Relaxed structures from a DFT study of Br on O's site in MgZnO2 (Pmc21)

They can include metastable forms and reference structures, such as a clean host or a free molecule. Learned potentials proposed many of the starting structures, and made any amorphous part.

A periodic cell (BrMg16O31Zn16, charge +1), relaxed in r2SCAN:
64
Lattice="-6.5291 5.614 5.1527 -6.5291 5.614 -5.1527 -6.5291 -5.614 5.1527" pbc="T T T"
Mg -6.528 4.213 -2.815
Mg -9.779 4.666 -2.566
O -8.184 3.685 -1.999
O -4.875 3.682 -1.996
O -9.838 6.537 -1.982
Mg -9.767 0.937 -0.005
Mg -3.293 0.937 -0.005
Mg -6.531 0.959 -0.019
Zn -11.426 3.812 -0.01
Zn -8.129 3.752 -0.007
Zn -4.932 3.751 -0.006
Mg -13.059 6.567 0.005
Mg -9.784 6.589 -0.012
Zn -11.352 9.33 -0.027
O -13.059 10.289 0.445
O -11.414 1.881 0.497
O -8.158 1.859 0.573
O -4.903 1.858 0.573
O -13.059 4.704 0.628
O -9.769 4.715 0.575
O -11.429 7.468 0.596
O -6.531 4.625 0.745
Zn -15.015 2.064 2.412
Zn -11.103 2.063 2.411
Mg -6.53 -0.938 2.539
Zn -8.114 1.85 2.547
Zn -4.947 1.851 2.547
Mg -9.755 4.696 2.537
Mg -9.812 -0.95 2.588
Mg -13.059 4.656 2.589
Zn -14.718 7.408 2.575
Zn -11.4 7.406 2.575
Mg -6.53 4.554 2.716
O -8.156 -1.799 3.173
O -4.904 -1.798 3.173
O -9.751 0.923 3.171
O -6.53 0.905 3.193
O -8.207 3.712 3.164
O -4.852 3.713 3.164
O -14.733 3.816 3.153
O -11.385 3.815 3.153
O -16.331 6.509 3.204
O -13.059 6.525 3.171
O -9.786 6.509 3.204
Br -13.06 0.902 3.306
Mg -6.53 -4.645 5.072
Zn -8.164 -1.802 5.142
Mg -9.805 0.975 5.14
Zn -8.237 3.717 5.126
Zn -14.695 3.746 5.15
Zn -11.424 3.745 5.15
O -8.176 -3.732 5.65
O -9.821 -0.899 5.727
O -8.16 1.854 5.748
O -13.059 4.699 5.722
O -14.747 1.908 5.829
O -11.372 1.907 5.827
O -16.321 4.705 5.778
O -9.798 4.704 5.777
Mg -13.06 0.953 5.903
Mg -9.834 -0.917 7.689
Zn -14.784 1.955 7.821
Zn -11.333 1.956 7.82
O -13.058 0.923 8.174

A periodic cell (BrMg16O31Zn16, charge +1), relaxed in r2SCAN with forces of up to 0.12 eV/Å left:
64
Lattice="-6.5291 5.614 5.1527 -6.5291 5.614 -5.1527 -6.5291 -5.614 5.1527" pbc="T T T"
Mg -6.533 4.66 -2.562
O -8.171 3.753 -1.988
O -4.893 3.755 -2.02
O -9.783 6.536 -1.979
Mg -9.443 0.722 -0.201
Zn -11.423 4.186 -0.179
Mg -6.469 0.989 0
Mg -3.318 0.99 0
Zn -8.182 3.735 -0.01
Zn -4.894 3.74 -0.042
Mg -9.769 6.64 -0.02
Zn -11.423 9.366 0.017
O -8.115 1.853 0.584
O -4.894 1.891 0.618
O -6.53 4.639 0.584
O -13.086 4.775 0.6
O -9.761 4.776 0.6
O -11.423 7.472 0.578
O -13.097 10.243 0.613
Br -11.422 1.899 0.652
Mg -6.558 -0.93 2.537
Mg -3.229 -0.929 2.538
Mg -6.521 4.574 2.525
Mg -9.783 -0.955 2.591
Zn -14.661 1.852 2.572
Zn -8.184 1.852 2.572
Zn -4.894 1.862 2.596
Mg -13.049 4.679 2.577
Mg -9.797 4.679 2.578
Zn -14.647 7.509 2.556
Zn -11.422 7.486 2.557
O -4.893 -1.829 3.07
Zn -11.422 1.867 3.137
O -14.67 3.745 3.142
O -8.176 3.745 3.142
O -16.297 6.481 3.053
O -8.144 -1.861 3.165
O -6.533 0.922 3.174
O -4.894 3.743 3.188
O -11.423 3.808 3.229
O -13.051 6.542 3.192
O -9.794 6.542 3.192
O -13.091 0.888 3.284
O -9.753 0.887 3.284
Mg -6.872 -4.892 4.953
Zn -8.136 -1.879 5.142
Mg -6.548 1.025 5.133
Zn -14.639 3.701 5.122
Zn -8.209 3.702 5.123
Zn -11.423 3.809 5.226
Mg -13.086 0.903 5.259
Mg -9.759 0.904 5.259
O -8.201 -3.761 5.737
O -9.787 -0.975 5.737
O -14.68 1.869 5.75
O -11.423 1.868 5.694
O -8.165 1.87 5.749
O -13.078 4.736 5.738
O -9.769 4.738 5.739
O -16.279 4.63 5.766
Mg -9.796 -1.041 7.678
Zn -14.728 1.895 7.71
Zn -11.423 1.86 7.723
O -13.078 0.867 8.207

A periodic cell (BrMg16O31Zn16, charge -1), relaxed in r2SCAN with forces of up to 0.14 eV/Å left:
64
Lattice="-6.5291 5.614 5.1527 -6.5291 5.614 -5.1527 -6.5291 -5.614 5.1527" pbc="T T T"
Mg -6.541 4.652 -2.569
O -8.177 3.747 -1.996
O -4.903 3.75 -2.021
O -9.791 6.528 -1.972
Mg -9.459 0.725 -0.195
Zn -11.432 4.211 -0.211
Mg -6.48 0.985 -0.008
Mg -3.324 0.986 -0.008
Zn -8.187 3.735 -0.015
Zn -4.902 3.747 -0.04
Mg -9.783 6.632 -0.017
Zn -11.432 9.361 0.006
O -8.119 1.851 0.57
O -4.902 1.89 0.602
O -6.539 4.639 0.592
O -13.101 4.774 0.607
O -9.763 4.772 0.605
O -11.431 7.474 0.575
O -13.101 10.245 0.613
Br -11.433 1.922 0.674
Mg -6.569 -0.934 2.539
Mg -3.237 -0.934 2.54
Mg -6.534 4.568 2.529
Mg -9.793 -0.964 2.584
Zn -14.675 1.843 2.566
Zn -8.186 1.839 2.562
Zn -4.899 1.85 2.585
Mg -13.058 4.673 2.579
Mg -9.807 4.672 2.577
Zn -14.661 7.499 2.553
Zn -11.431 7.476 2.559
O -4.904 -1.845 3.048
O -14.677 3.736 3.137
O -8.189 3.732 3.134
O -16.31 6.471 3.062
O -8.157 -1.866 3.16
O -6.539 0.914 3.179
Zn -11.43 1.863 3.192
O -4.903 3.734 3.174
O -11.432 3.805 3.237
O -13.062 6.533 3.189
O -9.8 6.533 3.188
O -13.106 0.872 3.275
O -9.756 0.87 3.276
Mg -6.878 -4.891 4.961
Zn -8.148 -1.877 5.141
Mg -6.551 1.02 5.135
Zn -14.647 3.709 5.122
Zn -8.22 3.71 5.12
Mg -13.107 0.892 5.244
Mg -9.757 0.893 5.245
Zn -11.432 3.818 5.233
O -11.433 1.851 5.647
O -8.214 -3.761 5.726
O -9.796 -0.973 5.747
O -14.692 1.869 5.742
O -8.172 1.87 5.741
O -13.091 4.744 5.744
O -9.773 4.746 5.745
O -16.293 4.633 5.766
Mg -9.803 -1.041 7.684
Zn -11.437 1.838 7.694
Zn -14.729 1.886 7.706
O -13.086 0.852 8.217

A periodic cell (BrMg40O79Zn40, charge +1), relaxed in r2SCAN:
160
Lattice="13.0582 0 0 6.5291 5.614 -10.3053 6.5291 11.228 5.1527" pbc="T T T"
Zn 8.527 7.687 -7.867
Zn 17.593 7.689 -7.871
Mg 13.055 10.294 -7.768
Mg 9.792 4.648 -7.727
Mg 13.059 4.648 -7.723
Mg 16.324 4.651 -7.73
Zn 11.486 7.493 -7.727
Zn 14.632 7.494 -7.73
Mg 9.826 10.348 -7.707
Mg 16.285 10.347 -7.707
Mg 19.586 10.282 -7.719
O 11.433 9.379 -7.154
O 14.678 9.379 -7.155
O 9.861 6.528 -7.112
O 13.059 6.514 -7.109
O 16.258 6.53 -7.114
O 17.912 9.433 -7.129
O 21.259 9.432 -7.129
O 19.587 12.147 -7.111
O 13.057 12.153 -7.144
O 16.305 12.2 -7.125
O 22.869 12.202 -7.126
Br 6.529 6.534 -6.989
Zn 11.417 3.75 -5.156
Zn 14.701 3.752 -5.158
Zn 11.426 9.361 -5.151
Zn 14.681 9.362 -5.151
Mg 13.057 12.182 -5.169
Mg 16.321 12.198 -5.151
Mg 22.853 12.198 -5.153
Zn 14.734 14.954 -5.213
Zn 24.444 14.953 -5.212
Zn 4.913 3.742 -5.146
Zn 8.144 3.738 -5.143
Mg 9.796 6.575 -5.138
Mg 13.058 6.566 -5.144
Mg 16.319 6.578 -5.139
Zn 8.162 9.356 -5.132
Zn 17.945 9.358 -5.133
Mg 19.587 12.182 -5.139
Zn 17.961 14.971 -5.137
Zn 21.214 14.972 -5.14
O 9.777 4.701 -4.557
O 13.059 4.695 -4.561
O 16.339 4.704 -4.558
O 11.431 7.481 -4.561
O 14.684 7.481 -4.562
O 9.799 10.323 -4.556
O 13.054 10.315 -4.552
O 16.31 10.323 -4.555
O 11.434 13.094 -4.561
O 14.681 13.094 -4.562
O 17.955 13.089 -4.558
O 21.221 13.09 -4.559
O 13.059 15.888 -4.637
O 22.859 15.926 -4.551
O 8.22 7.51 -4.46
O 17.896 7.511 -4.461
O 19.584 10.301 -4.548
O 16.317 15.926 -4.548
O 19.588 15.928 -4.54
O 6.529 4.614 -4.418
Mg 6.528 6.563 -4.383
Mg 13.058 15.438 -2.76
Zn 4.893 1.847 -2.596
Zn 8.169 1.847 -2.595
Zn 11.433 1.869 -2.582
Zn 14.691 1.87 -2.581
Mg 9.797 4.644 -2.587
Mg 16.319 4.646 -2.588
Mg 13.058 4.66 -2.596
Zn 11.447 7.479 -2.575
Zn 14.672 7.481 -2.575
Mg 9.794 10.267 -2.58
Mg 13.057 10.259 -2.581
Mg 16.32 10.268 -2.579
Mg 19.588 10.282 -2.572
Zn 11.387 13.015 -2.573
Zn 14.731 13.016 -2.575
Zn 17.966 13.097 -2.567
Zn 21.217 13.099 -2.568
Mg 6.528 4.53 -2.456
Zn 8.284 7.533 -2.47
Zn 17.837 7.537 -2.47
O 6.53 6.515 -2.14
O 8.204 3.713 -1.951
O 11.432 3.754 -2.008
O 14.684 3.754 -2.007
O 13.06 6.52 -1.963
O 8.159 9.396 -1.959
O 11.424 9.359 -1.992
O 14.692 9.36 -1.991
O 17.957 9.399 -1.959
O 9.768 12.12 -1.961
O 13.059 12.133 -1.98
O 16.351 12.122 -1.963
O 19.591 12.148 -1.971
O 11.391 14.905 -1.985
O 14.724 14.904 -1.982
O 17.953 14.979 -1.99
O 21.223 14.98 -1.991
O 4.852 3.713 -1.949
O 9.839 6.498 -1.937
O 16.28 6.5 -1.938
Mg 6.53 6.57 -0.095
Mg 3.288 0.935 -0.045
Mg 6.53 0.949 -0.009
Mg 9.773 0.935 -0.047
Mg 13.06 0.957 0.008
Zn 4.864 3.73 0.033
Zn 8.187 3.729 0.03
Zn 11.427 3.782 -0.04
Zn 14.682 3.78 -0.039
Mg 9.814 6.564 0.027
Mg 13.058 6.57 0.009
Mg 16.302 6.565 0.026
Zn 8.16 9.386 0.032
Zn 11.434 9.356 0
Zn 14.688 9.356 0.001
Zn 17.96 9.386 0.032
Mg 9.788 12.18 0.008
Mg 13.059 12.174 -0.004
Mg 16.332 12.18 0.007
Mg 19.59 12.197 -0.003
O 1.666 1.876 0.54
O 11.396 1.877 0.538
O 6.526 4.705 0.545
O 8.151 7.467 0.531
O 17.967 7.468 0.529
O 4.897 1.846 0.596
O 8.163 1.846 0.594
O 3.25 4.696 0.633
O 9.8 4.696 0.632
O 13.055 4.691 0.615
O 11.435 7.479 0.605
O 14.682 7.479 0.604
O 9.807 10.307 0.6
O 13.06 10.307 0.606
O 16.314 10.307 0.6
O 19.589 10.332 0.618
O 11.427 13.079 0.577
O 14.692 13.076 0.578
O 17.958 13.097 0.585
O 21.221 13.098 0.585
Zn 4.916 7.494 2.527
Zn 8.141 7.491 2.53
Zn 11.438 7.499 2.593
Zn 14.677 7.499 2.592
Mg 6.53 10.295 2.586
Mg 9.808 10.263 2.561
Mg 13.058 10.275 2.577
Mg 16.311 10.264 2.561
O 8.165 9.367 3.122
O 17.953 9.368 3.122
O 11.432 9.376 3.179
O 14.685 9.377 3.177
O 9.792 12.131 3.153
O 13.059 12.148 3.176
O 16.329 12.132 3.152
O 19.59 12.16 3.193

A periodic cell (BrMg16O31Zn16, charge +1), relaxed in HSE06 with forces of up to 0.12 eV/Å left:
64
Lattice="-6.5291 5.614 5.1527 -6.5291 5.614 -5.1527 -6.5291 -5.614 5.1527" pbc="T T T"
Mg -6.531 4.235 -2.805
Mg -9.776 4.669 -2.569
O -8.18 3.682 -2.001
O -4.88 3.683 -2.001
O -9.838 6.546 -1.988
Mg -9.765 0.934 -0.008
Mg -3.296 0.934 -0.008
Mg -6.53 0.954 -0.019
Zn -8.131 3.747 -0.005
Zn -4.929 3.747 -0.006
Zn -11.426 3.812 -0.015
Mg -13.059 6.569 0.004
Mg -9.782 6.588 -0.012
Zn -11.354 9.325 -0.03
O -11.409 1.885 0.501
O -13.059 10.281 0.451
O -8.156 1.856 0.579
O -4.904 1.857 0.579
O -13.059 4.702 0.623
O -9.77 4.711 0.576
O -11.429 7.468 0.599
O -6.53 4.624 0.74
Zn -15.015 2.065 2.41
Zn -11.103 2.066 2.41
Mg -6.53 -0.94 2.543
Mg -9.752 4.7 2.54
Mg -9.812 -0.945 2.583
Zn -8.111 1.852 2.55
Zn -4.949 1.852 2.55
Mg -13.059 4.656 2.587
Zn -14.717 7.409 2.576
Zn -11.401 7.409 2.576
Mg -6.53 4.556 2.71
O -8.161 -1.8 3.174
O -4.899 -1.8 3.174
O -9.751 0.932 3.165
O -6.53 0.907 3.189
O -8.204 3.713 3.166
O -4.856 3.713 3.165
O -14.737 3.811 3.151
O -11.381 3.812 3.151
O -16.332 6.517 3.2
O -13.059 6.528 3.168
O -9.787 6.517 3.2
Br -13.058 0.899 3.308
Mg -6.53 -4.647 5.079
Zn -8.163 -1.802 5.138
Mg -9.807 0.974 5.14
Zn -8.235 3.711 5.124
Zn -14.694 3.741 5.151
Zn -11.424 3.741 5.151
O -8.18 -3.729 5.654
O -9.819 -0.903 5.728
O -13.059 4.693 5.723
O -14.744 1.904 5.837
O -11.373 1.905 5.838
O -8.161 1.853 5.752
O -16.323 4.699 5.771
O -9.795 4.699 5.771
Mg -13.058 0.954 5.904
Mg -9.837 -0.913 7.693
Zn -14.783 1.958 7.82
Zn -11.335 1.957 7.821
O -13.06 0.925 8.173

A periodic cell (BrMg16O31Zn16, net moment 1 μB), relaxed in HSE06 with forces of up to 0.10 eV/Å left:
64
Lattice="-6.5291 5.614 5.1527 -6.5291 5.614 -5.1527 -6.5291 -5.614 5.1527" pbc="T T T"
Mg -6.527 4.239 -2.81
Mg -9.776 4.672 -2.573
O -8.179 3.689 -2.006
O -4.877 3.688 -2.005
O -9.833 6.543 -1.985
Mg -9.761 0.936 -0.015
Mg -3.293 0.938 -0.014
Mg -6.528 0.954 -0.021
Zn -4.926 3.75 -0.008
Zn -11.422 3.818 -0.018
Zn -8.13 3.75 -0.009
Mg -9.779 6.592 -0.013
Zn -11.354 9.334 -0.032
O -13.057 10.293 0.45
O -11.408 1.887 0.487
O -8.154 1.858 0.572
O -4.902 1.858 0.573
O -13.057 4.71 0.62
O -9.766 4.719 0.575
O -11.426 7.472 0.59
O -6.528 4.63 0.735
Zn -15.02 2.07 2.398
Zn -11.09 2.072 2.395
Mg -6.528 -0.936 2.543
Zn -8.112 1.852 2.546
Zn -4.943 1.852 2.547
Mg -9.753 4.702 2.537
Mg -9.81 -0.94 2.581
Mg -13.057 4.66 2.583
Zn -14.71 7.412 2.57
Zn -11.403 7.413 2.57
Mg -6.527 4.556 2.704
O -14.732 3.813 3.148
O -11.382 3.814 3.148
O -8.159 -1.797 3.167
O -4.897 -1.797 3.168
O -9.751 0.931 3.168
O -6.528 0.909 3.187
O -8.202 3.716 3.159
O -4.853 3.716 3.161
O -16.325 6.517 3.195
O -13.056 6.526 3.168
O -9.789 6.517 3.196
Br -13.06 0.91 3.3
Mg -6.527 -4.644 5.064
Zn -8.162 -1.797 5.134
Mg -9.805 0.978 5.14
Zn -14.692 3.749 5.149
Zn -11.422 3.748 5.149
Zn -8.23 3.72 5.119
Mg -6.528 0.959 5.152
O -8.175 -3.728 5.642
O -9.819 -0.896 5.727
O -8.159 1.86 5.743
O -13.057 4.698 5.726
O -14.741 1.909 5.831
O -11.372 1.909 5.832
O -16.32 4.707 5.771
O -9.793 4.707 5.77
Mg -13.057 0.957 5.905
Mg -9.832 -0.912 7.689
Zn -14.782 1.957 7.817
Zn -11.332 1.957 7.819
O -13.057 0.923 8.163

A periodic cell (BrMg16O31Zn16, charge +1), relaxed in DD-RSH-CAM:
64
Lattice="-6.5291 5.614 5.1527 -6.5291 5.614 -5.1527 -6.5291 -5.614 5.1527" pbc="T T T"
Mg -6.53 4.241 -2.79
Mg -9.777 4.675 -2.577
O -8.179 3.684 -2.007
O -4.881 3.684 -2.007
O -9.838 6.548 -1.984
Mg -9.762 0.928 -0.013
Mg -6.53 0.942 -0.018
Mg -3.298 0.928 -0.013
Zn -8.135 3.741 -0.002
Zn -4.925 3.741 -0.002
Zn -11.422 3.814 -0.02
Mg -13.059 6.562 0.005
Mg -9.778 6.578 -0.007
Zn -11.363 9.323 -0.029
O -11.405 1.882 0.493
O -13.059 10.276 0.474
O -8.155 1.848 0.578
O -4.905 1.848 0.578
O -13.059 4.699 0.618
O -9.768 4.709 0.586
O -11.426 7.459 0.59
O -6.53 4.629 0.737
Zn -15.028 2.075 2.4
Zn -11.091 2.075 2.4
Mg -6.53 -0.933 2.549
Mg -9.75 4.709 2.547
Mg -9.812 -0.938 2.575
Zn -8.111 1.851 2.555
Zn -4.949 1.851 2.555
Mg -13.059 4.662 2.578
Zn -14.712 7.409 2.572
Zn -11.406 7.409 2.572
Mg -6.53 4.566 2.694
O -14.739 3.816 3.146
O -11.379 3.816 3.147
O -8.164 -1.797 3.169
O -4.896 -1.797 3.169
O -9.751 0.935 3.168
O -6.53 0.91 3.193
O -8.197 3.721 3.162
O -4.864 3.721 3.163
O -16.326 6.519 3.203
O -13.059 6.523 3.174
O -9.793 6.519 3.203
Br -13.059 0.932 3.308
Mg -6.53 -4.659 5.085
Zn -8.167 -1.8 5.132
Mg -9.811 0.964 5.145
Zn -8.226 3.709 5.123
Zn -14.695 3.742 5.156
Zn -11.423 3.741 5.156
O -8.184 -3.731 5.646
O -9.821 -0.905 5.739
O -8.164 1.846 5.743
O -13.059 4.689 5.733
O -14.741 1.897 5.843
O -11.378 1.897 5.844
O -16.326 4.699 5.767
O -9.793 4.699 5.767
Mg -13.059 0.951 5.907
Mg -9.839 -0.906 7.7
Zn -14.783 1.953 7.822
Zn -11.335 1.954 7.822
O -13.059 0.927 8.174

A periodic cell (BrMg16O31Zn16, net moment 1 μB), relaxed in DD-RSH-CAM:
64
Lattice="-6.5291 5.614 5.1527 -6.5291 5.614 -5.1527 -6.5291 -5.614 5.1527" pbc="T T T"
Mg -6.527 4.251 -2.801
Mg -9.777 4.682 -2.575
O -8.178 3.691 -2.017
O -4.878 3.69 -2.015
O -9.834 6.55 -1.983
Mg -9.759 0.926 -0.018
Mg -6.528 0.941 -0.021
Mg -3.296 0.927 -0.017
Zn -8.133 3.748 -0.009
Zn -4.923 3.747 -0.009
Zn -11.423 3.821 -0.025
Mg -9.777 6.583 -0.011
Zn -11.357 9.332 -0.037
O -11.401 1.887 0.481
O -13.057 10.282 0.463
O -8.152 1.851 0.57
O -4.903 1.851 0.571
O -13.057 4.711 0.623
O -9.767 4.717 0.583
O -11.425 7.467 0.586
O -6.528 4.632 0.735
Zn -15.024 2.074 2.394
Zn -11.086 2.076 2.392
Mg -6.528 -0.931 2.55
Zn -8.11 1.852 2.549
Zn -4.945 1.852 2.549
Mg -9.749 4.712 2.542
Mg -9.809 -0.93 2.579
Mg -13.057 4.667 2.582
Zn -14.709 7.41 2.569
Zn -11.404 7.411 2.569
Mg -6.527 4.569 2.694
O -14.737 3.818 3.14
O -11.377 3.818 3.14
O -8.163 -1.796 3.161
O -4.893 -1.796 3.161
O -9.75 0.938 3.17
O -6.528 0.911 3.189
O -8.196 3.722 3.151
O -4.859 3.722 3.153
O -16.324 6.522 3.199
O -13.056 6.527 3.172
O -9.79 6.521 3.199
Br -13.06 0.921 3.301
Mg -6.527 -4.655 5.075
Zn -8.162 -1.794 5.128
Mg -9.807 0.968 5.142
Zn -14.692 3.747 5.149
Zn -11.422 3.747 5.149
Zn -8.228 3.718 5.112
Mg -6.528 0.954 5.151
O -8.182 -3.728 5.635
O -9.818 -0.898 5.736
O -8.16 1.855 5.739
O -13.057 4.693 5.737
O -14.739 1.902 5.837
O -11.374 1.902 5.838
O -16.322 4.703 5.773
O -9.79 4.703 5.771
Mg -13.057 0.953 5.913
Mg -9.836 -0.901 7.694
Zn -14.78 1.954 7.82
Zn -11.335 1.954 7.821
O -13.057 0.927 8.172
